- In<sub>2</sub>TlMg<sub>3</sub>Ca<sub>3</sub>Si<sub>3</sub>SbAs<sub>2</sub> [P31m]: r²SCAN cell volume per atom 24.8 Å^3/atom
- Al<sub>4</sub>InN<sub>5</sub> [Cmc2<sub>1</sub>]: r²SCAN cell volume per atom 11.3 Å^3/atom
- Ta2Fe2Ru3 [I4/mmm]: r²SCAN cell volume per atom 14.7 Å^3/atom
- Ti<sub>2</sub>Hf<sub>5</sub>RbN<sub>8</sub> [P-6m2]: r²SCAN cell volume per atom 12.1 Å^3/atom